First-principles data

tetragonal InBiSe2 (P4/mmm, tetragonal)
functional: PET-OMat-S (machine-learned potential)
formation energy per atom: -0.32 eV/atom

Cs2CuH4 (I4/mmm)
functional: r2SCAN
remark: doubtful: it includes the strain energy of another functional's geometry
formation energy per atom: -0.07 eV/atom